When WCrO$_6$ (I4/mmm) (at 7.5 GPa) is calculated with r2SCAN (remark: doubtful), the density of states within about 0.4 eV of the Fermi level is 0.309 states/eV per atom.
We ran Stillinger-Weber (force field) on Zn$_5$HgSe$_5$Te (P3m1) and found that its bulk modulus is 70 GPa.
We ran rev-vdW-DF2 on SnZnO$_2$ (Pm) (at 1.5 GPa) and found that its volume is 17.2 Å³ per atom.
We ran HSE06 on tetragonal Cu1 O6 Pb2 Te1 (I4/m) (+2% equibiaxial strain in (001)) and found that its net magnetic moment is 0.10 μB per atom.
When YAlBN$_3$ (P3m1) is calculated with r2SCAN, the lowest optical phonon at the zone centre (negative if imaginary) is -241.5 cm⁻¹ and the mean electronic relative permittivity is 6.272.
When In$_2$SeS (R3m) (ε_[0001] = -0.75%, uniaxial) is calculated with LDA, the lowest optical phonon at the zone centre (negative if imaginary) is 43.14 cm⁻¹.
We ran GFN1-xTB (tight binding) on rhombohedral ordered PbS0.25Se0.25Te0.5 (R3m) (+3% equibiaxial strain in (0001)) and found that its volume is 27.5 Å³ per atom.
When GeSiC2 (P3m1) (P3m1 order with 12% unlike pairs) is calculated with PET-MAD-S 1.6 (machine-learned potential), the formation energy is 0.02 eV per atom.